Relaxed structures from a DFT study of Bi on Mg's site in Mg3CdTe4 (P-43m)

They can include metastable forms and reference structures, such as a clean host or a free molecule. Learned potentials proposed many of the starting structures, and made any amorphous part.

A periodic cell (BiCd12Mg35Te48, atomic moments summing to 0.6 μB), relaxed in r2SCAN+rVV10:
96
Lattice="6.4584 12.9167 6.4584 6.4584 6.4584 -12.9167 -6.4584 12.9167 -6.4584" pbc="T T T"
Mg 3.273 19.268 -16.087
Te 1.595 17.731 -14.517
Te 4.804 20.997 -14.542
Cd -0.076 19.444 -12.969
Mg 3.216 16.142 -12.919
Cd 6.445 19.356 -12.905
Cd 6.45 25.833 -12.905
Mg 3.273 22.542 -12.813
Te 4.564 11.49 -11.489
Te 8.072 14.525 -11.273
Te 1.608 14.572 -11.29
Te 4.81 17.721 -11.272
Te -1.645 17.767 -11.295
Te 1.609 20.976 -11.255
Te 8.08 20.994 -11.275
Te 8.083 27.469 -11.273
Te 4.842 24.203 -11.24
Bi 6.952 10.167 -10.165
Mg 6.447 16.128 -9.683
Mg -0.009 16.18 -9.72
Mg 3.21 19.347 -9.672
Mg 9.668 19.345 -9.693
Mg -0.009 22.592 -9.669
Mg 6.445 22.577 -9.676
Mg 3.221 25.825 -9.659
Mg 9.675 25.824 -9.694
Mg 6.447 29.052 -9.674
Mg 3.272 6.51 -9.622
Mg 3.134 12.961 -9.629
Te 4.903 8.193 -8.188
Te 1.621 11.252 -8.071
Te 4.805 14.548 -8.077
Te -1.602 14.556 -8.145
Te 1.619 17.721 -8.076
Te 8.074 17.721 -8.084
Te 4.811 20.984 -8.089
Te 11.26 20.995 -8.103
Te 1.621 24.19 -8.077
Te 8.059 24.198 -8.117
Te 4.809 27.468 -8.075
Te 8.288 11.507 -7.796
Mg 3.278 9.63 -6.508
Cd -0.009 12.922 -6.471
Mg -3.196 16.131 -6.503
Cd 12.823 19.242 -6.537
Cd -0.022 19.356 -6.452
Mg 9.592 22.541 -6.504
Mg 3.222 22.586 -6.458
Cd 6.447 25.827 -6.451
Mg 3.221 3.24 -6.444
Cd 0 6.462 -6.442
Mg 3.205 16.137 -6.435
Mg 9.663 16.132 -6.441
Cd 6.44 19.353 -6.442
Cd 6.372 12.991 -6.323
Te -4.63 14.251 -5.046
Te -1.612 11.258 -4.85
Te 1.657 8.09 -4.833
Te 4.787 11.252 -4.796
Te 1.619 14.535 -4.807
Te -1.659 17.72 -4.808
Te 4.803 17.727 -4.808
Te 11.242 17.72 -4.793
Te 1.632 20.979 -4.834
Te 8.074 20.978 -4.801
Te 4.818 24.181 -4.827
Te 8.086 14.587 -4.749
Mg 0.034 9.697 -3.271
Mg 0.013 22.594 -3.262
Mg 3.214 6.444 -3.23
Mg 3.214 12.907 -3.21
Mg -0.014 16.133 -3.218
Mg 6.447 16.181 -3.18
Mg -3.185 19.417 -3.212
Mg 3.211 19.359 -3.214
Mg 6.445 22.592 -3.222
Mg 3.236 25.832 -3.24
Te -1.658 8.156 -1.71
Te 1.653 24.162 -1.678
Te 1.615 4.814 -1.626
Te 4.803 8.078 -1.625
Te 1.626 11.271 -1.619
Te 4.809 14.55 -1.627
Te 1.615 17.726 -1.62
Te 8.102 17.763 -1.616
Te 4.809 20.994 -1.63
Te -1.602 21.056 -1.62
Cd -0.021 6.535 -0.089
Mg 3.212 9.668 0.011
Cd 6.449 12.921 0.007
Mg 3.217 16.137 0.013
Mg 3.221 22.588 0.002
Te 4.815 11.269 1.627
Te 8.088 14.549 1.642
Te 4.815 17.733 1.639
Mg 6.448 16.137 3.23

A periodic cell (BiCd6Mg17Te24, charge +2, net moment 1 μB), relaxed in HSE06:
48
Lattice="6.4584 -6.4584 6.4584 6.4584 -6.4584 -6.4584 6.4584 12.9167 0" pbc="T T T"
Te 8.163 -4.928 -4.924
Te 11.311 -1.644 -4.813
Te 8.091 1.653 -4.802
Te 11.293 4.802 -4.803
Mg 9.768 0.059 -3.304
Mg 9.614 6.394 -3.306
Mg 9.748 -6.52 -3.156
Bi 6.458 -3.232 -3.229
Mg 12.92 3.186 -3.232
Te 11.301 -4.82 -1.649
Te 14.575 -1.638 -1.624
Te 4.826 1.646 -1.64
Te 11.295 1.619 -1.62
Te 8.087 4.829 -1.626
Te 14.553 4.802 -1.639
Te 8.168 -1.545 -1.542
Te 11.21 7.995 -1.54
Cd 13.041 -6.379 -0.078
Mg 16.152 -3.233 0.003
Cd 12.94 -0.018 -0.018
Mg 16.09 3.139 -0.041
Mg 9.687 3.224 -0.03
Mg 3.293 3.315 -0.043
Cd 6.449 6.464 -0.017
Mg 9.769 -3.294 0.06
Cd 6.395 0.094 0.076
Cd 12.983 6.351 0.076
Mg 9.607 9.744 0.058
Te 11.219 -7.989 1.533
Te 8.086 -4.827 1.622
Te 4.828 -1.637 1.622
Te 11.286 -1.616 1.624
Te 8.118 1.638 1.631
Te 14.528 1.639 1.644
Te 11.255 4.812 1.63
Te 8.091 8.069 1.627
Mg 6.458 -3.231 3.226
Mg 12.913 -3.194 3.224
Mg 9.704 0.008 3.222
Mg 6.507 3.239 3.231
Mg 12.869 3.211 3.226
Mg 9.677 6.448 3.226
Mg 9.626 -6.4 3.3
Te 4.826 -4.822 4.803
Te 8.1 -1.644 4.797
Te 11.27 1.627 4.837
Te 14.536 4.81 4.803
Cd 12.809 6.371 6.381

A periodic cell (BiCd6Mg17Te24, charge +1), relaxed in HSE06:
48
Lattice="6.4584 -6.4584 6.4584 6.4584 -6.4584 -6.4584 6.4584 12.9167 0" pbc="T T T"
Te 8.2 -4.958 -4.978
Te 11.28 -1.632 -4.833
Te 8.092 1.65 -4.834
Te 11.268 4.811 -4.831
Mg 9.729 0.049 -3.277
Mg 9.626 6.403 -3.267
Mg 9.721 -6.508 -3.194
Bi 6.446 -3.24 -3.244
Mg 12.879 3.209 -3.234
Te 11.273 -4.796 -1.67
Te 4.821 1.627 -1.668
Te 14.526 4.804 -1.661
Te 14.553 -1.637 -1.639
Te 11.272 1.635 -1.617
Te 8.078 4.798 -1.624
Te 8.19 -1.515 -1.516
Te 11.159 7.954 -1.499
Cd 12.984 -6.381 -0.092
Mg 3.281 3.276 -0.061
Mg 9.734 -3.268 0.047
Mg 16.144 -3.231 -0.022
Cd 12.915 -0.017 -0.021
Mg 9.666 3.215 0.003
Mg 16.093 3.179 -0.05
Cd 6.456 6.454 -0.015
Cd 6.394 0.067 0.06
Cd 12.939 6.356 0.066
Mg 9.613 9.705 0.054
Te 11.174 -7.952 1.475
Te 8.069 -4.829 1.619
Te 4.818 -1.655 1.629
Te 11.291 -1.632 1.636
Te 14.541 1.621 1.624
Te 8.081 1.643 1.655
Te 11.249 4.786 1.661
Te 8.062 8.074 1.653
Mg 6.452 -3.239 3.22
Mg 12.919 -3.224 3.218
Mg 9.685 -0.006 3.213
Mg 12.884 3.172 3.217
Mg 6.464 3.262 3.219
Mg 9.675 6.454 3.226
Mg 9.625 -6.436 3.253
Te 8.09 -1.646 4.792
Te 11.262 1.61 4.825
Te 14.538 4.772 4.786
Te 11.278 8.091 4.803
Cd 12.855 6.376 6.377

A periodic cell (BiCd6Mg17Te24, net moment 1 μB), relaxed in HSE06:
48
Lattice="6.4584 -6.4584 6.4584 6.4584 -6.4584 -6.4584 6.4584 12.9167 0" pbc="T T T"
Te 8.323 -4.993 -5.031
Te 11.287 -1.579 -4.808
Te 8.148 1.663 -4.808
Te 11.302 4.856 -4.828
Bi 5.988 -3.662 -3.671
Mg 9.755 -6.483 -3.167
Mg 9.643 -0.034 -3.16
Mg 12.858 3.218 -3.215
Mg 9.665 6.426 -3.208
Te 8.017 -1.705 -1.702
Te 14.518 4.822 -1.663
Te 11.278 -4.739 -1.65
Te 14.561 -1.633 -1.631
Te 4.883 1.637 -1.629
Te 11.261 1.626 -1.606
Te 8.069 4.79 -1.628
Te 11.101 7.885 -1.339
Cd 13.017 -6.31 -0.09
Mg 3.329 3.305 -0.054
Mg 9.648 -3.15 -0.028
Mg 16.174 -3.205 0.001
Cd 6.54 -0.036 -0.029
Cd 12.924 -0.003 -0.005
Mg 9.682 3.23 0.018
Mg 16.121 3.227 -0.039
Cd 6.488 6.464 0.005
Cd 6.546 -6.539 0.128
Mg 3.185 -3.179 0.115
Te 11.116 -7.813 1.394
Te 11.285 -1.622 1.63
Te 8.092 1.639 1.646
Te 14.58 1.618 1.625
Te 8.105 -4.774 1.655
Te 4.865 -1.611 1.653
Te 11.281 4.784 1.69
Te 8.066 8.095 1.693
Mg 6.455 -3.219 3.242
Mg 12.914 -3.232 3.2
Mg 9.703 0.016 3.22
Mg 12.922 3.163 3.223
Mg 6.464 3.266 3.199
Mg 9.699 6.464 3.248
Mg 9.669 -6.379 3.283
Te 4.848 -4.829 4.839
Te 8.108 -1.616 4.815
Te 11.291 1.623 4.845
Te 14.595 4.755 4.766
Cd 12.953 6.38 6.375

A periodic cell (BiCd6Mg17Te24, charge -1), relaxed in HSE06 with forces of up to 0.17 eV/Å left:
48
Lattice="6.4584 -6.4584 6.4584 6.4584 -6.4584 -6.4584 6.4584 12.9167 0" pbc="T T T"
Te 8.191 -5.007 -4.99
Te 11.322 4.805 -4.862
Te 11.285 -1.562 -4.836
Te 8.113 1.666 -4.798
Bi 5.718 -3.765 -3.757
Mg 9.851 6.662 -3.393
Mg 9.625 -0.039 -3.154
Mg 12.891 3.246 -3.184
Mg 6.474 3.258 -3.203
Mg 9.672 -6.487 -3.146
Te 11.255 -4.738 -1.664
Te 8.035 -1.692 -1.695
Te 8.168 4.891 -1.741
Te 8.177 11.171 -1.72
Te 14.539 -1.632 -1.641
Te 4.884 1.674 -1.569
Te 11.233 1.653 -1.637
Te 14.62 4.699 -1.576
Te 11.112 7.823 -1.245
Cd 12.99 -6.317 -0.083
Cd 12.819 -0.046 -0.052
Mg 16.139 -3.218 0.009
Mg 9.626 -3.137 -0.031
Cd 6.601 -0.029 -0.029
Mg 3.255 3.27 0.017
Mg 9.664 3.292 -0.028
Cd 6.536 6.436 -0.05
Cd 6.637 -6.582 0.115
Mg 3.23 -3.185 0.125
Mg 16.285 3.037 0.183
Te 11.057 -7.739 1.378
Te 14.412 1.578 1.594
Te 8.111 1.689 1.65
Te 8.109 -4.765 1.683
Te 11.263 -1.651 1.66
Te 4.855 -1.555 1.664
Te 11.281 4.793 1.679
Te 8.046 8.106 1.678
Mg 6.427 -3.202 3.228
Mg 9.688 0.02 3.221
Mg 12.879 3.169 3.237
Mg 6.433 3.271 3.19
Mg 9.675 6.463 3.211
Mg 9.694 -6.35 3.316
Te 8.093 -1.62 4.825
Te 11.317 8.04 4.793
Te 11.267 1.614 4.862
Cd 12.958 6.331 6.333

A periodic cell (BiCd6Mg17Te24, charge -2, net moment 1 μB), relaxed in HSE06 with forces of up to 0.12 eV/Å left:
48
Lattice="6.4584 -6.4584 6.4584 6.4584 -6.4584 -6.4584 6.4584 12.9167 0" pbc="T T T"
Te 11.264 4.808 -4.886
Te 7.964 -4.851 -4.818
Te 11.234 -1.642 -4.829
Mg 9.628 -6.414 -3.331
Mg 12.927 3.258 -3.288
Mg 9.608 -0.08 -3.203
Mg 9.736 6.442 -3.189
Mg 6.573 3.166 -3.096
Bi 6.895 -1.989 -2.976
Te 4.891 -4.812 -1.744
Te 11.256 -4.793 -1.713
Te 11.303 1.699 -1.691
Te 14.55 4.821 -1.701
Te 8.166 11.186 -1.655
Te 14.529 -1.602 -1.605
Te 4.723 1.712 -1.637
Te 8.181 4.787 -1.548
Te 8.859 -1.096 -0.774
Cd 5.956 -0.647 -0.632
Cd 12.851 -6.455 -0.09
Mg 16.085 3.127 -0.11
Cd 12.827 6.435 -0.102
Mg 16.116 -3.253 -0.017
Cd 0.087 -0.061 -0.047
Cd 12.806 -0.003 -0.013
Cd 6.42 6.402 -0.031
Mg 9.743 9.515 -0.035
Mg 9.671 3.098 0.118
Mg 3.107 3.182 0.088
Mg 9.881 -3.384 0.23
Te 11.079 -8.02 1.394
Te 8.025 -4.893 1.63
Te 14.524 -4.858 1.607
Te 7.948 1.608 1.632
Te 14.552 1.562 1.614
Te 11.317 4.767 1.645
Te 8.06 8.029 1.621
Te 4.755 -1.722 1.652
Te 11.429 -1.656 1.831
Mg 9.695 -6.471 3.203
Mg 6.476 -3.232 3.214
Mg 9.612 0.043 3.155
Mg 12.962 3.179 3.219
Mg 6.486 3.27 3.212
Mg 9.689 6.405 3.195
Te 8.095 -1.632 4.814
Te 11.271 1.616 4.806
Te 11.305 8.02 4.771

A periodic cell (BiCd6Mg17Te24, charge +3), relaxed in HSE06:
48
Lattice="6.4584 -6.4584 6.4584 6.4584 -6.4584 -6.4584 6.4584 12.9167 0" pbc="T T T"
Te 8.109 -4.886 -4.876
Te 11.327 -1.659 -4.803
Te 8.084 1.665 -4.79
Te 11.305 4.789 -4.792
Mg 9.786 0.068 -3.343
Mg 9.602 6.384 -3.346
Bi 6.458 -3.231 -3.216
Mg 12.93 3.161 -3.232
Mg 9.748 -6.533 -3.127
Te 11.308 -4.841 -1.637
Te 8.129 -1.58 -1.578
Te 14.576 -1.646 -1.621
Te 11.291 1.596 -1.621
Te 4.822 1.66 -1.629
Te 14.559 4.786 -1.622
Te 8.091 4.854 -1.63
Te 11.25 8.031 -1.576
Cd 13.088 -6.37 -0.083
Mg 9.686 3.225 -0.057
Mg 16.153 -3.233 0.004
Cd 12.952 -0.022 -0.018
Mg 16.087 3.101 -0.038
Mg 3.3 3.349 -0.044
Cd 6.437 6.469 -0.021
Mg 9.782 -3.323 0.07
Cd 6.378 0.106 0.081
Cd 12.998 6.338 0.081
Mg 9.59 9.771 0.069
Te 11.276 -8.029 1.578
Te 8.088 -4.838 1.621
Te 4.82 -1.624 1.621
Te 11.269 -1.605 1.605
Te 8.13 1.63 1.608
Te 11.24 4.822 1.608
Te 8.104 8.056 1.61
Te 14.513 1.652 1.656
Mg 6.457 -3.23 3.226
Mg 12.904 -3.17 3.22
Mg 9.709 0.017 3.224
Mg 6.525 3.22 3.233
Mg 12.851 3.23 3.228
Mg 9.67 6.44 3.23
Mg 9.624 -6.388 3.327
Te 4.824 -4.82 4.794
Te 8.102 -1.646 4.787
Te 11.266 1.635 4.836
Te 14.53 4.828 4.814
Cd 12.767 6.364 6.376

A periodic cell (BiCd6Mg17Te24, charge -3), relaxed in HSE06:
48
Lattice="6.4584 -6.4584 6.4584 6.4584 -6.4584 -6.4584 6.4584 12.9167 0" pbc="T T T"
Te 11.253 4.807 -4.954
Te 7.911 -4.769 -4.781
Te 11.132 -1.554 -4.812
Mg 9.575 -6.435 -3.38
Mg 12.797 -3.16 -3.274
Mg 12.86 3.231 -3.301
Mg 9.693 6.408 -3.232
Mg 9.361 -0.11 -3.097
Mg 6.689 2.977 -3.009
Bi 7.143 -1.821 -2.524
Te 11.293 8.065 -1.775
Te 11.24 -4.878 -1.727
Te 14.49 -1.592 -1.709
Te 11.231 1.661 -1.695
Te 4.565 1.81 -1.67
Te 14.525 4.789 -1.715
Te 8.117 11.164 -1.655
Te 8.168 4.785 -1.53
Te 9.167 -1.264 -0.399
Cd 6.222 -0.168 -0.413
Mg 16.141 -3.235 -0.17
Mg 9.704 -9.687 -0.062
Cd 12.874 -6.474 -0.057
Cd 0.109 0.008 -0.052
Cd 6.314 6.407 -0.096
Cd 12.817 6.445 -0.138
Mg 9.755 9.537 -0.063
Cd 12.791 -0.037 -0.029
Mg 9.679 3.135 0.104
Mg 3.015 3.277 0.082
Mg 10.099 -3.58 0.439
Te 11.277 -8.113 1.545
Te 14.598 -4.798 1.484
Te 7.83 1.672 1.538
Te 4.763 -1.673 1.593
Te 14.562 1.584 1.556
Te 8.001 8.049 1.552
Te 8.034 -4.998 1.665
Te 11.311 4.778 1.652
Te 11.683 -1.727 1.951
Mg 9.527 -0.15 2.796
Mg 6.451 -3.24 3.145
Mg 9.647 6.454 3.14
Mg 9.735 -6.566 3.217
Mg 12.939 3.134 3.206
Te 11.162 1.523 4.626
Te 8.054 -1.599 4.712
Te 11.272 8.044 4.747

A periodic cell (BiCd6Mg17Te24, charge +3), relaxed in DD-RSH-CAM:
48
Lattice="6.4584 -6.4584 6.4584 6.4584 -6.4584 -6.4584 6.4584 12.9167 0" pbc="T T T"
Te 8.118 -4.89 -4.879
Te 11.327 -1.66 -4.802
Te 8.088 1.675 -4.784
Te 11.299 4.779 -4.785
Mg 9.793 0.077 -3.354
Mg 9.591 6.375 -3.356
Bi 6.46 -3.233 -3.22
Mg 12.93 3.155 -3.231
Mg 9.758 -6.54 -3.115
Te 11.309 -4.834 -1.642
Te 8.133 -1.578 -1.575
Te 14.58 -1.649 -1.626
Te 11.283 1.601 -1.625
Te 4.815 1.672 -1.632
Te 8.098 4.849 -1.632
Te 14.567 4.777 -1.629
Te 11.245 8.03 -1.575
Cd 13.1 -6.355 -0.097
Mg 9.687 3.225 -0.052
Mg 3.305 3.363 -0.051
Mg 16.152 -3.232 0.003
Cd 12.946 -0.024 -0.022
Mg 16.079 3.089 -0.047
Cd 6.439 6.47 -0.024
Mg 9.793 -3.33 0.076
Cd 6.365 0.127 0.1
Cd 13.012 6.319 0.101
Mg 9.581 9.779 0.076
Te 11.267 -8.03 1.579
Te 8.098 -4.833 1.628
Te 4.813 -1.629 1.628
Te 11.267 -1.611 1.61
Te 8.138 1.636 1.616
Te 11.234 4.817 1.616
Te 8.109 8.062 1.614
Te 14.512 1.653 1.657
Mg 6.457 -3.231 3.224
Mg 12.905 -3.163 3.222
Mg 9.713 0.017 3.221
Mg 6.528 3.224 3.232
Mg 12.848 3.226 3.228
Mg 9.667 6.438 3.226
Mg 9.617 -6.38 3.339
Te 4.819 -4.816 4.782
Te 8.106 -1.65 4.777
Te 11.261 1.639 4.833
Te 14.531 4.823 4.808
Cd 12.751 6.348 6.362

A periodic cell (BiCd6Mg17Te24, charge +2, net moment 1 μB), relaxed in DD-RSH-CAM:
48
Lattice="6.4584 -6.4584 6.4584 6.4584 -6.4584 -6.4584 6.4584 12.9167 0" pbc="T T T"
Te 8.165 -4.92 -4.915
Te 11.306 -1.649 -4.809
Te 8.095 1.656 -4.799
Te 11.289 4.799 -4.8
Mg 9.768 0.06 -3.305
Mg 9.613 6.392 -3.306
Mg 9.75 -6.521 -3.156
Bi 6.459 -3.232 -3.228
Mg 12.919 3.186 -3.231
Te 11.297 -4.815 -1.653
Te 8.17 -1.554 -1.551
Te 14.577 -1.642 -1.627
Te 11.29 1.623 -1.624
Te 4.823 1.65 -1.644
Te 8.091 4.823 -1.63
Te 14.558 4.798 -1.643
Te 11.207 8.003 -1.548
Cd 13.042 -6.377 -0.08
Mg 16.152 -3.233 0.003
Cd 12.939 -0.018 -0.017
Mg 16.09 3.138 -0.042
Mg 9.687 3.224 -0.028
Mg 3.294 3.315 -0.044
Cd 6.449 6.463 -0.017
Mg 9.769 -3.295 0.061
Cd 6.396 0.095 0.076
Cd 12.983 6.35 0.077
Mg 9.606 9.745 0.059
Te 11.217 -7.997 1.541
Te 8.09 -4.822 1.626
Te 4.824 -1.641 1.625
Te 11.283 -1.621 1.628
Te 8.121 1.642 1.635
Te 14.533 1.643 1.648
Te 11.252 4.809 1.634
Te 8.095 8.073 1.632
Mg 6.458 -3.231 3.226
Mg 12.913 -3.194 3.223
Mg 9.704 0.009 3.222
Mg 6.506 3.239 3.23
Mg 12.869 3.211 3.226
Mg 9.677 6.447 3.225
Mg 9.626 -6.399 3.3
Te 4.821 -4.818 4.799
Te 8.104 -1.648 4.793
Te 11.265 1.631 4.833
Te 14.542 4.805 4.798
Cd 12.809 6.37 6.38

A periodic cell (BiCd6Mg17Te24, charge +1), relaxed in DD-RSH-CAM:
48
Lattice="6.4584 -6.4584 6.4584 6.4584 -6.4584 -6.4584 6.4584 12.9167 0" pbc="T T T"
Te 8.203 -4.953 -4.972
Te 11.273 -1.635 -4.828
Te 8.098 1.653 -4.829
Te 11.264 4.806 -4.825
Mg 9.729 0.049 -3.274
Mg 9.626 6.404 -3.268
Mg 9.721 -6.508 -3.195
Bi 6.444 -3.241 -3.244
Mg 12.881 3.21 -3.234
Te 11.268 -4.793 -1.676
Te 4.816 1.63 -1.674
Te 14.532 4.802 -1.665
Te 14.558 -1.64 -1.645
Te 11.269 1.642 -1.621
Te 8.083 4.795 -1.631
Te 8.193 -1.522 -1.521
Te 11.154 7.956 -1.502
Cd 12.985 -6.381 -0.093
Mg 3.281 3.275 -0.061
Mg 9.733 -3.27 0.048
Mg 16.144 -3.23 -0.022
Cd 12.915 -0.018 -0.022
Mg 9.666 3.216 0.004
Mg 16.093 3.179 -0.049
Cd 6.456 6.454 -0.016
Cd 6.394 0.067 0.059
Cd 12.939 6.356 0.067
Mg 9.613 9.705 0.054
Te 11.172 -7.957 1.478
Te 8.072 -4.824 1.625
Te 4.816 -1.659 1.633
Te 11.284 -1.635 1.641
Te 14.544 1.625 1.627
Te 8.087 1.646 1.66
Te 11.246 4.781 1.667
Te 8.065 8.079 1.656
Mg 6.45 -3.241 3.22
Mg 12.919 -3.224 3.217
Mg 9.685 -0.006 3.216
Mg 12.886 3.173 3.218
Mg 6.463 3.262 3.218
Mg 9.675 6.456 3.225
Mg 9.625 -6.437 3.251
Te 8.093 -1.652 4.788
Te 11.259 1.617 4.821
Te 14.543 4.771 4.782
Te 11.273 8.093 4.8
Cd 12.855 6.376 6.378

A periodic cell (BiCd6Mg17Te24, net moment 1 μB), relaxed in DD-RSH-CAM:
48
Lattice="6.4584 -6.4584 6.4584 6.4584 -6.4584 -6.4584 6.4584 12.9167 0" pbc="T T T"
Te 8.33 -4.988 -5.026
Te 11.285 -1.584 -4.805
Te 8.151 1.667 -4.805
Te 11.298 4.852 -4.825
Bi 5.99 -3.661 -3.669
Mg 9.757 -6.482 -3.169
Mg 9.645 -0.033 -3.163
Mg 12.858 3.219 -3.214
Mg 9.662 6.422 -3.208
Te 11.276 -4.737 -1.652
Te 8.029 -1.704 -1.703
Te 14.522 4.82 -1.669
Te 14.565 -1.638 -1.635
Te 4.879 1.641 -1.634
Te 11.257 1.631 -1.61
Te 8.071 4.785 -1.63
Te 11.092 7.887 -1.344
Cd 13.017 -6.312 -0.088
Mg 3.33 3.304 -0.054
Mg 9.65 -3.152 -0.027
Mg 16.174 -3.205 0.002
Cd 6.538 -0.036 -0.03
Cd 12.924 -0.004 -0.005
Mg 9.682 3.229 0.019
Mg 16.117 3.227 -0.042
Cd 6.488 6.465 0.005
Cd 6.545 -6.537 0.126
Mg 3.184 -3.18 0.116
Te 11.108 -7.819 1.398
Te 11.282 -1.626 1.634
Te 8.095 1.643 1.65
Te 14.584 1.622 1.63
Te 8.108 -4.769 1.659
Te 4.861 -1.617 1.658
Te 11.278 4.781 1.693
Te 8.069 8.099 1.698
Mg 6.456 -3.218 3.243
Mg 12.915 -3.232 3.199
Mg 9.703 0.016 3.219
Mg 12.923 3.164 3.224
Mg 6.464 3.266 3.199
Mg 9.699 6.463 3.248
Mg 9.668 -6.378 3.282
Te 4.843 -4.824 4.835
Te 8.113 -1.62 4.812
Te 11.287 1.627 4.841
Te 14.6 4.753 4.764
Cd 12.952 6.382 6.377

A periodic cell (BiCd6Mg17Te24, charge -1), relaxed in DD-RSH-CAM with forces of up to 0.18 eV/Å left:
48
Lattice="6.4584 -6.4584 6.4584 6.4584 -6.4584 -6.4584 6.4584 12.9167 0" pbc="T T T"
Te 8.198 -5.004 -4.987
Te 11.318 4.8 -4.858
Te 11.283 -1.567 -4.834
Te 8.115 1.67 -4.797
Bi 5.723 -3.765 -3.754
Mg 9.847 6.655 -3.392
Mg 9.628 -0.037 -3.157
Mg 12.89 3.245 -3.184
Mg 6.474 3.257 -3.205
Mg 9.675 -6.486 -3.147
Te 11.253 -4.735 -1.666
Te 8.051 -1.688 -1.692
Te 8.167 4.883 -1.741
Te 8.18 11.17 -1.721
Te 14.543 -1.638 -1.644
Te 4.881 1.678 -1.575
Te 11.23 1.657 -1.639
Te 14.622 4.698 -1.585
Te 11.103 7.824 -1.25
Cd 12.988 -6.319 -0.083
Cd 12.82 -0.046 -0.052
Mg 16.139 -3.218 0.01
Mg 9.629 -3.139 -0.029
Cd 6.597 -0.029 -0.029
Mg 3.255 3.269 0.017
Mg 9.666 3.291 -0.027
Cd 6.535 6.438 -0.049
Cd 6.636 -6.581 0.115
Mg 3.229 -3.185 0.125
Mg 16.282 3.039 0.177
Te 11.048 -7.745 1.38
Te 14.417 1.583 1.599
Te 8.111 -4.761 1.687
Te 11.26 -1.654 1.664
Te 4.851 -1.561 1.668
Te 8.114 1.692 1.652
Te 11.278 4.789 1.682
Te 8.05 8.11 1.682
Mg 6.428 -3.202 3.229
Mg 9.687 0.02 3.221
Mg 12.88 3.17 3.238
Mg 6.433 3.27 3.189
Mg 9.674 6.463 3.211
Mg 9.693 -6.35 3.315
Te 8.098 -1.624 4.822
Te 11.312 8.045 4.788
Te 11.262 1.618 4.858
Cd 12.956 6.334 6.336

A periodic cell (BiCd6Mg17Te24, charge -2, net moment 1 μB), relaxed in DD-RSH-CAM with forces of up to 0.12 eV/Å left:
48
Lattice="6.4584 -6.4584 6.4584 6.4584 -6.4584 -6.4584 6.4584 12.9167 0" pbc="T T T"
Te 11.26 4.804 -4.882
Te 7.978 -4.858 -4.823
Te 11.232 -1.646 -4.826
Mg 9.632 -6.416 -3.327
Mg 12.926 3.257 -3.287
Mg 9.613 -0.075 -3.206
Mg 9.733 6.44 -3.191
Mg 6.572 3.167 -3.096
Bi 6.895 -1.974 -2.984
Te 4.878 -4.815 -1.741
Te 11.255 -4.79 -1.711
Te 11.3 1.703 -1.693
Te 14.554 4.815 -1.706
Te 8.17 11.183 -1.659
Te 14.532 -1.608 -1.61
Te 4.718 1.715 -1.643
Te 8.183 4.783 -1.553
Te 8.864 -1.101 -0.786
Cd 5.965 -0.63 -0.614
Cd 12.854 -6.457 -0.088
Mg 16.084 3.128 -0.109
Cd 12.831 6.434 -0.101
Mg 16.116 -3.252 -0.017
Cd 0.084 -0.063 -0.049
Cd 12.805 -0.006 -0.013
Cd 6.419 6.402 -0.031
Mg 9.74 9.515 -0.033
Mg 9.671 3.1 0.115
Mg 3.109 3.183 0.086
Mg 9.881 -3.382 0.23
Te 11.071 -8.021 1.396
Te 8.029 -4.888 1.634
Te 14.527 -4.852 1.611
Te 7.953 1.609 1.633
Te 14.554 1.565 1.616
Te 11.313 4.764 1.649
Te 8.063 8.031 1.625
Te 4.749 -1.73 1.659
Te 11.426 -1.662 1.836
Mg 9.693 -6.47 3.201
Mg 6.476 -3.232 3.215
Mg 9.613 0.041 3.156
Mg 12.963 3.18 3.219
Mg 6.484 3.267 3.21
Mg 9.688 6.405 3.196
Te 8.098 -1.637 4.81
Te 11.267 1.62 4.802
Te 11.299 8.025 4.767

A periodic cell (BiCd6Mg17Te24, charge -3), relaxed in DD-RSH-CAM with forces of up to 0.10 eV/Å left:
48
Lattice="6.4584 -6.4584 6.4584 6.4584 -6.4584 -6.4584 6.4584 12.9167 0" pbc="T T T"
Te 11.25 4.803 -4.95
Te 7.924 -4.774 -4.787
Te 11.131 -1.561 -4.81
Mg 9.578 -6.435 -3.377
Mg 12.796 -3.163 -3.275
Mg 12.86 3.23 -3.3
Mg 9.69 6.407 -3.234
Mg 9.367 -0.108 -3.101
Mg 6.685 2.979 -3.01
Bi 7.148 -1.814 -2.529
Te 11.279 8.061 -1.772
Te 11.24 -4.875 -1.726
Te 14.492 -1.598 -1.713
Te 11.228 1.667 -1.698
Te 4.567 1.808 -1.67
Te 14.53 4.783 -1.72
Te 8.119 11.161 -1.659
Te 8.17 4.781 -1.534
Te 9.166 -1.262 -0.408
Cd 6.224 -0.163 -0.401
Mg 16.14 -3.234 -0.169
Mg 9.703 -9.688 -0.06
Cd 12.878 -6.476 -0.056
Cd 0.106 0.006 -0.054
Cd 6.314 6.405 -0.096
Cd 12.821 6.445 -0.138
Mg 9.753 9.539 -0.063
Cd 12.787 -0.04 -0.031
Mg 9.68 3.139 0.101
Mg 3.018 3.276 0.079
Mg 10.094 -3.576 0.435
Te 11.269 -8.111 1.547
Te 14.6 -4.791 1.489
Te 7.84 1.676 1.543
Te 4.758 -1.679 1.598
Te 14.562 1.586 1.558
Te 8.005 8.053 1.556
Te 8.039 -4.994 1.67
Te 11.308 4.777 1.655
Te 11.675 -1.733 1.953
Mg 9.529 -0.15 2.801
Mg 6.45 -3.241 3.145
Mg 9.646 6.453 3.14
Mg 9.735 -6.565 3.22
Mg 12.939 3.136 3.205
Te 11.16 1.529 4.625
Te 8.057 -1.605 4.707
Te 11.266 8.049 4.743
